Computed values

Sb2S3 (R-3m, No. 166) by r²SCAN+D4 -> density 4.60 g/cc; vs lab value: Sb2S3 (stibnite, Pnma): density = 4.63 g/cm³ (specific gravity of mineral)
Na3ScBr6 (C2, No. 5) by r²SCAN+rVV10 -> density 3.44 g/cc, decomposition energy ΔE_d (compound minus competing phases) 14 meV atom⁻¹, crystal binding energy relative to isolated atoms 3.50 eV/atom
KClO3 phase II (R3m, No. 160) by r²SCAN -> density 2.51 g/cc, decomposition energy ΔE_d (compound minus competing phases) 111 meV atom⁻¹, crystal binding energy relative to isolated atoms 2.93 eV/atom; vs lab value: KClO3 (P21/m): density = 2.34 g/cm³ (290 K)
Na8OF3 (R-3m, No. 166) by GGA-PBE -> density 1.70 g/cc, decomposition energy ΔE_d (compound minus competing phases) 70 meV atom⁻¹, crystal binding energy relative to isolated atoms 2.86 eV/atom, DOS(E_F) 0.17 per eV per atom
GeClF (P21/c) by r²SCAN+rVV10 -> density 3.34 g/cc, decomposition energy ΔE_d (compound minus competing phases) 16 meV atom⁻¹, crystal binding energy relative to isolated atoms 3.66 eV/atom
AuSiBi (P213, No. 198) by r²SCAN -> density 10.68 g/cc, decomposition energy ΔE_d (compound minus competing phases) 144 meV atom⁻¹, crystal binding energy relative to isolated atoms 3.32 eV/atom, DOS(E_F) 0.299 per eV per atom
Ca5AuGa2 (I4/mcm, No. 140) by r²SCAN -> density 3.91 g/cc, decomposition energy ΔE_d (compound minus competing phases) 32 meV atom⁻¹, crystal binding energy relative to isolated atoms 2.94 eV/atom, DOS(E_F) 0.68 per eV per atom
Zr2Sb (I4/mmm) by r²SCAN -> density 7.42 g/cc, decomposition energy ΔE_d (compound minus competing phases) -26 meV atom⁻¹, crystal binding energy relative to isolated atoms 5.39 eV/atom, DOS(E_F) 0.64 per eV per atom
ZrRu2Si2 (I4/mmm) by GGA-PBE -> density 7.38 g/cc, decomposition energy ΔE_d (compound minus competing phases) 42 meV atom⁻¹, crystal binding energy relative to isolated atoms 6.54 eV/atom, DOS(E_F) 0.39 per eV per atom
ScMoC2 (Pmmn, No. 59) by r²SCAN -> density 6.13 g/cc, crystal binding energy relative to isolated atoms 6.69 eV/atom, DOS(E_F) 0.518 per eV per atom
Cs2PbGeCl6 (Pc) by r²SCAN -> density 3.75 g/cc, decomposition energy ΔE_d (compound minus competing phases) 23 meV atom⁻¹, crystal binding energy relative to isolated atoms 3.22 eV/atom
Tl2LuPtTe4 (R-3m, No. 166) by rev-vdW-DF2 -> density 8.82 g/cc, decomposition energy ΔE_d (compound minus competing phases) 94 meV atom⁻¹, DOS(E_F) 0.64 per eV per atom